Calculated properties

With HSE06 (partly with r2SCAN force constants) + T-matrix and Boltzmann transport, we obtain for an oxygen substitutional on phosphorus (O<sub>P</sub>) in InP ([defect] = 1×10²⁰ cm⁻³, q = +1, ignoring scattering from mobile carriers) (remark: the same calculation in r2SCAN missed its lab check on dopants that give free carriers; the defect's scattering is probably a little low; the change in the bonds probably reaches beyond the atoms calculated) a κ<sub>L</sub> reduction at 300 K of 36 % and an increase in inverse thermal conductivity at 300 K of 7.9 m K/kW.